WC predicts that a neutral Mg-on-Zn antisite (site 3 of 3) in MgPd6Zn5 (Cmmm) (36-atom cell, from the pure elements) (remark: doubtful: it includes the strain energy of another functional's geometry) has an E_form of -0.33 eV. PET-MAD-S 1.6+D3(BJ) (machine-learned potential) predicts that the neutral Te(Sc) defect (site 2 of 2) in Bi3Sc2SbTe9 (P1) (30-atom cell, from the pure elements) has an E_form of 4.14 eV. r2SCAN+SOC gives the neutral V(S) defect (next to 2 Al, 1 Cd and 1 Cu) in AlCdCuS3 (Cm) (36-atom cell, from the pure elements) (remark: doubtful: it includes the strain energy of another functional's geometry) an E_form of 3.90 eV. TM predicts that a neutral Mg vacancy (site 1 of 4) in Mg7CuO8 (P4/mmm) (32-atom cell, from the pure elements) (remark: doubtful: it includes the strain energy of another functional's geometry) has an E_form of 5.72 eV. PBEsol gives the neutral Zr(Hf) defect (site 2 of 2) in Zr3Hf4N7 (C2/m) (42-atom cell, from the pure elements) an E_form of -0.08 eV. PBEsol gives the neutral V(Ag) defect in CdAg3KC6N6 (P312) (34-atom cell, from the pure elements) an E_form of 2.02 eV. HSE06 gives the neutral V(P) defect (site 2 of 2) in Sn3P4 (R-3m) (28-atom cell, Sn-rich) (remark: doubtful: it includes the strain energy of another functional's geometry) an E_form of 0.54 eV. r2SCAN gives the neutral V(Si) defect in a sheet of silicon phosphide (64-atom cell, P-rich) an E_form of 3.04 eV. mBEEF gives a neutral F vacancy in K4H3F (I4/mmm) (32-atom cell, from the pure elements) (remark: doubtful: it includes the strain energy of another functional's geometry) an E_form of 6.66 eV. r2SCAN gives a neutral Zn vacancy in Hg3ZnSe2Te2 (R3m) (32-atom cell, from the pure elements) an E_form of 1.84 eV. PBEsol predicts that the neutral Li(i) defect in ordered Y3Sc0.5Ga0.5N4 (R-3m) (48-atom cell, from the pure elements) has an E_form of 1.28 eV. HSE06 gives the neutral V(Pt) defect in Cu2Pt2Y (I4/mmm) (25-atom cell, from the pure elements) (remark: doubtful: it includes the strain energy of another functional's geometry) an E_form of 1.55 eV.